{"compound": "KFeAs", "space_group": "P4/nmm", "method": "DFT (r2SCAN)", "calculated band gap [eV]": 0.00}
{"compound": "Pd6SiSb2", "space_group": "P31m", "system": "arsenic replacing antimony, 1 in 12", "method": "DFT (PBEsol)", "DOS near EF (about ±0.4 eV) [states/eV per atom]": 0.329}